When the reaction Ir(CH2CHCHCH2)(Cp)* + O* → Ir(CH2CHCHCH2)* + cyclo[CH(O)CHCHCHCH]* on Ir(211) is calculated with harmonic transition-state theory on rev-vdW-DF2 (remark: this method missed its lab check on barriers; the path may rise further; only an estimate, as no saddle converged), the common logarithm of the rate constant of the back reaction in s⁻¹ per site, at 300 °C and unit coverages is -14.2.
When the band of the Hf-O stretch of OH bonded to two Hf (mixed with the bend of OH bonded to two Hf; one mode per cell) at the reacting site after the step O-H* + O-Hf(OH)3* → (O)2Hf(OH)2* + H2O (earlier: HfCl4 binds at O-H and loses Cl as HCl, then H2O replaces the grafted group's Cl with OH, releasing HCl (three times)) on (-111) facet of monoclinic HfO2 hydroxylated to 2.3 terminal and 2.3 bridging OH sites per nm² (simulation cell of 1.3 nm²) is calculated with r2SCAN+rVV10 (remark: such values missed their lab check in r2SCAN+rVV10; the product may have lower forms), the harmonic vibrational frequency is 545 1/cm.
When the band of the rock of CH3 bonded to C (mixed with the C-C stretch of CH3 bonded to C; the 2nd highest in wavenumber of 3 such; 5 modes per cell) at the reacting site after the step O-H* + Mo(NtBu)2(NMe2)2 → O-Mo(NtBu)2(NMe2)* + HNMe2 on α-cristobalite SiO2(101) with 4.9 single silanols per nm² (1.6 nm² cell) is calculated with r2SCAN+rVV10 (remark: the product may have lower forms), the contribution of the assigned motion to the band is 67 %.
We ran DLPNO-CCSD(T)/CBS//B3LYP-D4 plus ωB97M-V/SMD solvation on the wet-etch step in which OH⁻(aq) cleaves the Si-Si bond of SiH3-SiH3 (cluster model of Si) (no further explicit solvent waters, etchant at 1 M, associative pathway) (remark: this method missed its lab check; with so few waters the separated reactants lie too high, so the etchant seems too reactive) and found that its Gibbs free energy of the reactant complex relative to the separated reactants at 25 °C is 14.7 kJ mol⁻¹, its Gibbs free energy of the first intermediate (adduct) relative to the separated reactants at 25 °C is -11.7 kJ mol⁻¹, its free energy of intermediate 2, with the bond cleaved and a new group on the centre, relative to the isolated reactants at 25 °C is -28.7 kJ mol⁻¹, its ΔG‡ for H transfer via TS3 measured from the separated reactants at 25 °C is -17.1 kJ mol⁻¹ and its ΔG(separated reactants → product complex) at 25 °C is -97.3 kJ mol⁻¹.
We ran rev-vdW-DF2 on PH* + * → H* + P* on Pt(111), with * a surface site (remark: the saddle is mainly another motion than the bond's breaking) and found that its r(P···H) of the scissile bond in the transition structure is 1.46 Å, its ν‡ (magnitude of the imaginary frequency, fixed slab) is 607 1/cm, its net adsorbate charge at the transition state from Bader analysis is 0.37 e and its ΔE_ZPE‡ for the forward reaction is -0.06 eV.
When t-phase Hf0.25Zr0.75O2 (space group P42/nmc) with 3.12 cation% Si (zero stress, one Zr24Hf7SiO64 special quasirandom structure (SQS)) is calculated with PBEsol (remark: not checked against measurements), the smallest pseudocubic lattice constant is 5.056 Å, the middle pseudocubic lattice parameter is 5.057 Å and the largest of the three pseudocubic cell lengths is 5.167 Å.
We ran r2SCAN+rVV10 on polar orthorhombic (Pca21) Hf0.5Zr0.5O2 with Ba on 3.12% of the cation sites and compensating vacancies on 1.56% of the O sites (clamped to the polar phase's (001) plane at +3% biaxial strain, in its own lowest orientation, one quasi-random Zr16Hf15BaO63 cell) (remark: not checked against measurements) and found that its total energy difference with respect to the Pca2_1 ferroelectric film is -27.0 meV per formula unit.
We ran r2SCAN on the 14 O atoms (those within 4 Å of the defect) at an O vacancy (charge +2; the missing O was bonded to 3 Ga; nearest metals Ga at 2.1 Å, Ga at 2.5 Å, Ga at 2.8 Å, Ga at 3.1 Å and Ga at 3.2 Å) in amorphous indium gallium oxide with an atomic In:Ga ratio of 1:5 (remark: not checked against measurements; a learned potential made the glass; without the cell's charged background, about 0.2 eV higher per unit of positive charge) and found that its mean O 1s binding energy shift in the initial-state approximation, relative to the same atoms without the defect is 0.08 eV.
When interstitial H (charge +1; 0.6 Å into the amorphous SiO2 from the interface; nearest its centre are H at 0.0 Å, O at 1.0 Å and O at 2.0 Å) in a stack of bilayer of a-SiO2 on top of a-InGaZnO4 is calculated with PBEsol on HSE06 geometries (remark: atoms' shifts narrowly missed their lab check; one small model of the interface), the defect-induced Si 2p core-level binding-energy shift without final-state effects, for an individual atom 2.8 Å from the defect centre is 0.54 eV, the defect-induced Si 2p core-level binding-energy shift without final-state effects, for an individual atom 3.2 Å from the defect centre is 0.48 eV, the defect-induced O 1s core-level binding-energy shift without final-state effects, for an individual atom 3.3 Å from the defect centre is -0.07 eV, the initial-state O 1s BE shift due to the defect for the atom with the lower of 2 distinct values 3.4 Å from its center is 0.37 eV, the initial-state O 1s BE shift due to the defect for the atom with the higher of 2 distinct values 3.4 Å from its center is 0.48 eV and the initial-state O 1s BE shift due to the defect for the atom with the lower of 2 distinct values 3.5 Å from its center is 0.31 eV.
When O interstitial (O_i) near the interface, m-ZrO2(001) on a-SiO2 (3.6 Å into the monoclinic ZrO2 from interface 1, bonded to 1 O + 3 Zr at charge +2, bonded to 3 Zr at charge -2) is calculated with HSE06 (remark: one site in one model; the defect moves or rebonds away from this site; its depth differs with its charge; this method missed its lab check), the (+2/0) charge transition level above the VBM of monoclinic ZrO2 is 1.48 eV, the (+2/0) charge-state transition energy measured downward from the bottom of the monoclinic ZrO2 conduction band is 3.73 eV, the thermodynamic transition level ε(+2/0) relative to the valence band maximum of amorphous SiO2 is 2.04 eV and the CTL (+2/0) depth below the a-SiO2 CBM is 5.43 eV.
When acid-assisted Si–F hydrolysis of Si(OH)3-F in water (acid: H3O⁺) (microsolvated by 6 extra waters, 1 mol/L etchant, associative route) is calculated with PBE0-D3(BJ)/SMD//B3LYP-D4 (remark: this method missed its lab check; probably too high, as the hydronium must stay beside the bond), the Gibbs free energy of the reactant complex relative to the separated reactants at 25 °C is 13.1 kJ mol⁻¹, the free energy of the Si–O bond-forming transition state TS1 relative to the isolated reactants at 25 °C is 50.8 kJ mol⁻¹, the Gibbs free energy of the first intermediate (adduct) relative to the separated reactants at 25 °C is 36.5 kJ mol⁻¹, the G_rel of intermediate 2 (adduct, 25 °C, reference: reactants at infinite separation) is 50.7 kJ mol⁻¹, the Gibbs free energy of the third transition state (Si–F cleavage with 2 H transfers) relative to the separated reactants at 25 °C is 72.6 kJ mol⁻¹ and the ΔG(separated reactants → product complex) at 25 °C is 40.1 kJ mol⁻¹.
We ran HSE06 on a vanadium-for-hafnium substitution in CdI2-type hafnium disulphide (remark: a charge may not be stable; this method missed its lab check) and found that its lower limit of the stable charge states is -2 e.
When the F-O complex (off-center substitutional F at the Co site, interstitial O) in cobalt metal (Fm-3m, cubic) (periodic simulation cell of 108 sites) is calculated with r2SCAN (remark: not checked against measurements; r2SCAN overstates cobalt's moment; may include binding to the vacancy beside F; the interaction reaches far, so further shells and periodic images may matter), the binding energy of the lowest-energy configuration found (positive = attractive) is 1.232 eV.
When a C atom (bonded to 3 H and N; one of 8 alike) of intact adsorbed Zr(NMe2)4 on bare NiSi(010), in the setting Pnma, whose b is the shortest axis (coverage 0.44 per nm²) is calculated with PBEsol ΔSCF on r2SCAN+rVV10 geometries (remark: not checked against measurements; the thin slab distorts; the surface is metastable, as it has a lower form; partly dissociated, with a bond stretched by over 18%; a charge-transfer final state, so the main line may lie higher), the core-level C 1s binding-energy shift (relative to C bonded to 3 H and N in gaseous Zr(NMe2)4, a mean over 8 such atoms, after adding the adsorbate-free surface's work function) is -0.22 eV.
We ran DD-r2SCAN on a vanadium-for-titanium substitution in rutile titania (P42/mnm, tetragonal) (total magnetization (μB): 0 for q = +1, 1 for q = 0) (remark: depends on the cell's size; such barriers missed their lab check, and real ones can be far lower) and found that its Marcus barrier for electron capture in charge state +1 is 0.05 eV.
When the reaction O-SnI3* + H2O → O-SnI2(OH)* + HI (co-reactant's ligand exchange; following O-H* + SnI4 → O-SnI3* + HI; the grafted Sn is bonded to one O and one OH of the surface) on hydroxylated bixbyite In2O3(111), with 3.4 bridging OH per nm² (1.78 nm² cell) is calculated with HSE06-D3(BJ)//r2SCAN+rVV10 (remark: not checked against measurements), the binding energy before reaction (negative if bound) is -1.02 eV, the energy of the separated products relative to the separated reactants is 0.97 eV, the reaction energy from separated reactants to adsorbed products, before desorption is 0.41 eV and the E_des of the gaseous product is 0.56 eV.
When an O vacancy near the Si(001)/SiO2 boundary (model no. 3) (0.9 Å into the Si from interface 1, total charge 0, reaction: among the atoms of Si-Si + NH3, a step that breaks N-H and forms Si-H) is calculated with HSE06 + transition-state theory with a kT/h prefactor (remark: one path at one site in one model; a more direct path may be much lower; not checked against measurements), the decadic logarithm of the forward rate constant in 1/s, corrected for zero-point energy, at 125 °C is 9.2, the decadic logarithm of the forward rate constant in 1/s, corrected for zero-point energy, at 400 °C is 10.9, the log10 of the backward rate constant in s⁻¹, including ZPE correction, at 125 °C is 3.5 and the log10 of the backward rate constant in s⁻¹, including ZPE correction, at 400 °C is 7.6.
When an isolated [110] nanowire with a diameter of 0.99 nm, made of OsAl (Pm-3m, cubic) (24 atoms/cell, cell formula Al12Os12) is calculated with r2SCAN (remark: partly reconstructed from the ideal cut), the density of states at the Fermi level is 0.224 states/(eV atom).
When AlH3(N(CH3)3) adsorbed on Al-terminated D023-ZrAl3(110) is calculated with rev-vdW-DF2 (remark: this method missed its lab check; some starts fell apart, so it may be short-lived), the chemisorption or physisorption energy (negative if bound) is -1.72 eV and the formation energy relative to Al(s), CH4(g), NH3(g) and H2(g) is 0.88 eV.
We ran optB88-vdW//rev-vdW-DF2 on the dissociation of adsorbed AlI3 into adsorbed AlI2 and I on PF3-precovered Al/Rh-terminated RhAl(110) (3.0 PF3/nm²) (A = 1.01 nm²) (remark: the same calculation in rev-vdW-DF2 missed its lab check on clean surfaces' barriers; the layer rearranges into a higher form than its reference, and a lower one may exist; no saddle, as the path falls straight to the products) and found that its maximum energy along the proposed reaction path, relative to the gas-phase reactant is -2.47 eV.
When a C atom (bonded to H and 2 C) of intact adsorbed acetylacetone (enol) on adsorbate-free (100) surface of Si0.5Ge0.5 with p(2×2)-ordered tilted dimers (adsorbate coverage of 0.82 per nm²) is calculated with r2SCAN ΔSCF on r2SCAN+rVV10 geometries (remark: not checked against measurements; one random arrangement of the alloy), the chemical shift ΔEb of the C 1s photoelectron line, taking C attached to H and 2 other C in gaseous acetylacetone as zero is -1.20 eV, the initial-state part of the C 1s shift (relative to C bonded to H and 2 C in gaseous Hacac) is 0.69 eV and the final-state (screening) part of the C 1s shift (relative to C bonded to H and 2 C in gaseous Hacac) is -1.89 eV.
We ran r2SCAN-D4/SMD//B3LYP-D4 on the Si–N bond-breaking reaction of Si(NH2)2(OH)-NHSiH3 (a cluster representing silicon nitride) with HF and acetic acid in water (associative route in 1 M pre-associated etchant with 3 extra explicit solvent waters) (remark: this method missed its lab check; in ωB97M-V/SMD it lies below a neighboring minimum, so is no barrier from that side) and found that its ΔG of TS2 vs. separated reactants (H transfer, 25 °C) is -66.5 kJ mol⁻¹ and its fourth transition-state free energy with respect to infinitely separated reactants (hydrogen transfer, 25 °C) is -76.3 kJ mol⁻¹.
We ran optB88-vdW//rev-vdW-DF2 on adsorbed SiH3N(CH3)2 on the silicon-terminated (111) surface of CoSi2 already bearing 1.8 PF3 per square nanometer (A = 1.12 nm²) (remark: the same calculation in rev-vdW-DF2 missed its lab check on clean surfaces) and found that its chemisorption or physisorption energy (negative if bound) is -0.97 eV and its adsorption energy difference from the bare surface (positive if weaker) is 0.07 eV.
We ran rev-vdW-DF2//r2SCAN+rVV10 on the etch step (*Ge)2(*GeH)GeCl + Cl(g) → (*Ge)2GeCl2 + *GeH• (Cl• breaking the Ge-Ge dimer bond) on Ge(100)(2×1)-H, one H atop each dimer atom (cell area 1.28 nm²) (remark: not checked against measurements; without the halogen atom's spin-orbit coupling) and found that its E(product) − E(separated reactants) is -1.88 eV.
We ran rev-vdW-DF2 on the reaction HfHCp(NH)* → HfH(Cp)* + NH* on Hf/N-terminated HfN(100) (remark: this method puts whole depositions too far uphill) and found that its ΔE of reaction with adsorbates at infinite separation is 1.98 eV.
We ran r2SCAN on a free-standing 2.05 nm diameter [0001] nanowire of MoP (P-6m2) (73 atoms per repeat, as Mo37P36, 300 K, current along the wire) (remark: not checked against measurements; magnetic here, unlike the bulk, perhaps spuriously; functionals differ widely on its moments; its moments gain little, and may vanish with more k-points) and found that its ballistic conductance at -0.2 eV relative to the Fermi level is 18.4 G₀, its ballistic conductance at -0.1 eV relative to the Fermi level is 17.8 G₀, its ballistic conductance at +0.1 eV relative to the Fermi level is 18.2 G₀ and its ballistic conductance at +0.2 eV relative to the Fermi level is 17.8 G₀.
We ran HSE06 on r2SCAN geometries on Zn2SnO4 (P4122) with Al on 12.5% of the Zn sites (3.1×10²¹ cm⁻³) (periodic array of neutral dopants, site beside 6 O, at the undoped r2SCAN lattice, no spin-orbit coupling) (remark: not checked against measurements) and found that its electron Fermi energy (EF − Ec) from the unperturbed host band structure at the same carrier concentration is 1.938 eV and its DOS(EF) of the pristine host under equivalent rigid-band electron doping is 3.4e+21 per eV per cm³.
We ran PBEsol on HSE06 geometries on an N vacancy (charge +3; 4.0 Å into the Al0.25Ga0.75N from the interface at the Ga face (0001) of Al0.25Ga0.75N; nearest its centre are Al at 2.4 Å, Ga at 2.4 Å and Al at 2.4 Å) in a stack of Al2O3 on (0001)-oriented Al0.25Ga0.75N (remark: atoms' shifts narrowly missed their lab check; one small model of the interface; the glass has partly ordered) and found that its initial-state N 1s binding-energy shift caused by the defect (mean over 3 atoms 3.2 Å from the defect's centre, the 4th highest in value of 4 sorts there) is 1.22 eV, its defect-induced ΔEB(N 1s) (initial state, one atom 3.2 Å from the defect center, 3rd highest of 4 distinct values there) is 1.30 eV, its initial-state N 1s core-electron binding energy shift (ΔCEBE) induced by the defect on one atom lying 3.2 Å from its centre, the 2nd of 4 classes at that radius from highest to lowest value is 1.37 eV, its defect-induced initial-state N 1s binding-energy shift for one atom 3.2 Å from the defect center (highest value among 4 site types at that distance) is 1.50 eV, its defect-induced Ga 2p core-level binding-energy shift without final-state effects, for an individual atom 3.2 Å from the defect centre is 1.25 eV and its initial-state N 1s BE shift due to the defect for the atom with the lower of 2 distinct values 3.3 Å from its center is 1.26 eV.
We ran HSE06 on amorphous gallium zinc oxide (5:1 Ga:Zn) with one O replaced by F (O site, d(O–Ga) = 1.84, 1.86 Å and d(O–Zn) = 2.03 Å in the pristine structure, EF = E_CBM, chemical potentials from ½F2 and ½O2) (remark: a learned potential made the glass; not checked against measurements; one site in one model; it settled at another place or with other bonds) and found that its defect formation energy E^f[X^q] for q = +1 is 0.10 eV.
We ran PBEsol on an isolated B adatom on Hf(0001) and found that its shortest interatomic distance to Hf at the top of the lowest hopping barrier is 2.21 Å, its height h at the TS of the most favorable hop, above the top atom of the clean surface is 1.11 Å and its magnitude of the adatom's Hirshfeld magnetic moment (spin only) at the easiest hop's transition state is 0.00 μ_B.
We ran r2SCAN on ZnO (P63mc) with Y on 1.39% of the Zn sites (5.9×10²⁰ cm⁻³) (periodic array of neutral dopants, at the undoped r2SCAN lattice, no spin-orbit coupling) (remark: the same calculation in HSE06 missed its lab check) and found that its calculated energy gap change of the dopant-free host with an equal number of excess electrons in a homogeneous neutralizing background is -0.012 eV, its optical band gap widening (undoped host, same electron concentration, jellium background) is 0.947 eV, its optical effective mass m*_opt of the dopant-free host with as many extra electrons and a uniform neutralizing background is 0.395 m_e and its Drude plasma frequency of the pristine host with the same electron concentration and a uniform compensating background is 1.43 eV.
When a Ga atom (neighbours O at 1.85, 1.87, 1.90, 2.00 and 2.03 Å; nearest metal Ga at 2.92 Å; 2.24 Å from the defect) at an O vacancy (charge +2; the missing O was bonded to 3 In and 1 Ga; nearest metals In at 2.2 Å, Ga at 2.2 Å, In at 2.3 Å, In at 2.5 Å and In at 3.3 Å) in amorphous indium gallium oxide with an atomic In:Ga ratio of 3:1 is calculated with r2SCAN (remark: not checked against measurements; a learned potential made the glass; the structure isn't a minimum in HSE06; without the cell's charged background, about 0.2 eV higher per unit of positive charge; with the core hole its sign may differ), the initial-state Ga 1s core-level shift (CLS) from the mean Ga binding energy in the defect-free film is 0.17 eV and the initial-state Ga 1s core-level shift (CLS) from the same atom's binding energy in the pristine structure is 0.68 eV.